When rhombohedral CsScSeS (R3m) is calculated with r²SCAN+rVV10, the shear modulus is 30 GPa and the Young's modulus is 75 GPa. We ran PBEsol on orthorhombic Cs2MgSnSe2S2 (P21212) and found that its volume is 30.3 Å³/atom. When trigonal Sc2Zr3Pb2B8 (P-3m1) is calculated with r2SCAN, the volume is 13.4 Å³/atom. When orthorhombic CsCuSnSe3 (Cmcm) is calculated with r²SCAN+rVV10, the density is 5.56 g/cm³, the energy above competing phases is 62 meV/atom, the cohesive energy is 3.42 eV/atom and the states at Fermi level is 0.36 per eV per atom. When monoclinic RbAsS6 (Pc) is calculated with r²SCAN+rVV10, the formation energy is -0.36 eV/atom. We ran PBEsol on ScNi4Sn (F-43m) and found that its magnetic moment is 0.00 μB/atom. When tetragonal Ba2Pa2Hf2SbN6 (I4/mmm) is calculated with r²SCAN+rVV10, the density is 9.09 g/cm³, the cohesive energy is 6.51 eV/atom and the states at Fermi level is 0.03 per eV per atom. When rock-salt ThN (Fm-3m) is calculated with PBEsol, the shear modulus is 91 GPa and the Young's modulus is 237 GPa.